Calculated properties

| Crystal | Symmetry | Method | Formation energy [eV atom⁻¹] |
|---|---|---|---|
| NaGaSnS₄ | I4̄, #82 | hybrid DFT (HSE06) | -0.80 |
| Rh₂TiSn | I4/mmm, #139 | DFT (r2SCAN) | -0.78 |
| MnPt2Se6 | C2/m | DFT (r2SCAN) | -0.52 |
| ScGaS₃ | Cmc2₁, #36 | HSE06+D3 | -1.50 |